Calculated properties

Rb2NaCmBr6 (Fm-3m) was studied in r²SCAN+rVV10 shifted to the HSE06 gap, where its zero-frequency electronic refractive index equals 1.71, its electronic part of the relative permittivity (εel) equals 2.91, its index of refraction n for 589 nm light equals 1.73, its reciprocal dispersive power equals 37, its E_onset (direct absorption, α = 1/μm) equals 5.38 eV and its calculated absorption onset relative to the band gap equals 0.15 eV. Within r²SCAN+rVV10 shifted to the HSE06 gap, Ag3(PF6)F2 (C222) is found to have a zero-frequency electronic refractive index of 1.58, an electronic part of the relative permittivity (εel) of 2.50, an index of refraction n for 589 nm light of 1.60, an optical birefringence (λ → ∞) of 0.017, a 589 nm birefringence of 0.014 and a reciprocal dispersive power of 30. Pb2V2O11Se2 (P-1) was studied in r²SCAN shifted to the HSE06 gap, where its zero-frequency electronic refractive index equals 2.20, its electronic part of the relative permittivity (εel) equals 4.83, its index of refraction n for 589 nm light equals 2.29, its optical birefringence (λ → ∞) equals 0.167, its 589 nm birefringence equals 0.196 and its reciprocal dispersive power equals 18. Ac2LaCs3O6 (C2/m) was studied in r²SCAN shifted to the HSE06 gap, where its zero-frequency electronic refractive index equals 1.89, its electronic part of the relative permittivity (εel) equals 3.58, its index of refraction n for 589 nm light equals 1.93, its optical birefringence (λ → ∞) equals 0.050, its 589 nm birefringence equals 0.055 and its reciprocal dispersive power equals 35. C16H10Br12 (P-1) was studied in r²SCAN+rVV10 shifted to the HSE06 gap, where its zero-frequency electronic refractive index equals 1.92, its electronic part of the relative permittivity (εel) equals 3.69, its index of refraction n for 589 nm light equals 2.00, its optical birefringence (λ → ∞) equals 0.209, its 589 nm birefringence equals 0.278 and its reciprocal dispersive power equals 14. K2UBr6 (P-31m) was studied in r²SCAN+rVV10 shifted to the HSE06 gap, where its zero-frequency electronic refractive index equals 1.68, its electronic part of the relative permittivity (εel) equals 2.81, its index of refraction n for 589 nm light equals 1.70, its optical birefringence (λ → ∞) equals 0.016, its 589 nm birefringence equals 0.017 and its reciprocal dispersive power equals 34. TaPuN3 (Pnma) was studied in r²SCAN shifted to the HSE06 gap, where its zero-frequency electronic refractive index equals 3.54, its electronic part of the relative permittivity (εel) equals 12.5, its index of refraction n for 589 nm light equals 4.20, its optical birefringence (λ → ∞) equals 0.185, its 589 nm birefringence equals 0.322 and its E_onset (direct absorption, α = 1/μm) equals 1.54 eV. Within r²SCAN shifted to the HSE06 gap, NbLiSiO5 (C2/c) is found to have a zero-frequency electronic refractive index of 1.91, an electronic part of the relative permittivity (εel) of 3.65, an index of refraction n for 589 nm light of 1.96, an optical birefringence (λ → ∞) of 0.118, a 589 nm birefringence of 0.134 and a reciprocal dispersive power of 26. Within r²SCAN+rVV10 shifted to the HSE06 gap, ordered InSb0.5P0.5 (Cm) is found to have a zero-frequency electronic refractive index of 3.45, an electronic part of the relative permittivity (εel) of 11.9, an index of refraction n for 589 nm light of 3.98, an optical birefringence (λ → ∞) of 0.072, a 589 nm birefringence of 0.383 and an E_onset (direct absorption, α = 1/μm) of 0.79 eV. Cs2KNbPo4 (I-42m) was studied in r²SCAN+rVV10 shifted to the HSE06 gap, where its zero-frequency electronic refractive index equals 2.52, its electronic part of the relative permittivity (εel) equals 6.37, its index of refraction n for 589 nm light equals 3.08, its optical birefringence (λ → ∞) equals 0.032, its 589 nm birefringence equals 0.046 and its E_onset (direct absorption, α = 1/μm) equals 1.54 eV. Within r²SCAN shifted to the HSE06 gap, W2DyLiO8 (P2/c) is found to have a zero-frequency electronic refractive index of 2.08, an electronic part of the relative permittivity (εel) of 4.32, an index of refraction n for 589 nm light of 2.13, an optical birefringence (λ → ∞) of 0.099, a 589 nm birefringence of 0.107 and a reciprocal dispersive power of 31. Within r²SCAN+rVV10 shifted to the HSE06 gap, ordered ZrI1.5Cl1.5 (Amm2) is found to have a zero-frequency electronic refractive index of 3.04, an electronic part of the relative permittivity (εel) of 9.22, an optical birefringence (λ → ∞) of 2.239, a 589 nm birefringence of 1.625, an E_onset (direct absorption, α = 1/μm) of 0.92 eV and a calculated absorption onset relative to the band gap of 0.11 eV. UAc2TlS6 (R3) was studied in r²SCAN+rVV10 shifted to the HSE06 gap, where its zero-frequency electronic refractive index equals 2.51, its electronic part of the relative permittivity (εel) equals 6.31, its index of refraction n for 589 nm light equals 2.92, its optical birefringence (λ → ∞) equals 0.038, its 589 nm birefringence equals 0.104 and its E_onset (direct absorption, α = 1/μm) equals 1.97 eV. Within r²SCAN+rVV10 shifted to the HSE06 gap, Cs2LiAcCl6 (Fm-3m) is found to have a zero-frequency electronic refractive index of 1.70, an electronic part of the relative permittivity (εel) of 2.88, an index of refraction n for 589 nm light of 1.72, a reciprocal dispersive power of 45, an E_onset (direct absorption, α = 1/μm) of 6.86 eV and a calculated absorption onset relative to the band gap of 0.23 eV. Within r²SCAN shifted to the HSE06 gap + SOC, TlCs5Br6 (C2/m) is found to have a zero-frequency electronic refractive index of 1.71, an electronic part of the relative permittivity (εel) of 2.92, an index of refraction n for 589 nm light of 1.75, an optical birefringence (λ → ∞) of 0.001, a 589 nm birefringence of 0.002 and a reciprocal dispersive power of 26. Within r²SCAN shifted to the HSE06 gap, taaffeite (Al8BeMg3O16) is found to have a zero-frequency electronic refractive index of 1.67, an electronic part of the relative permittivity (εel) of 2.79, an index of refraction n for 589 nm light of 1.68, an optical birefringence (λ → ∞) of 0.003, a 589 nm birefringence of 0.003 and a reciprocal dispersive power of 83. In experiments on it, the refractive index is 1.72 (taaffeite, at 589 nm, mean index) and the size of the birefringence is 0.004 (taaffeite, single crystal, at 589 nm).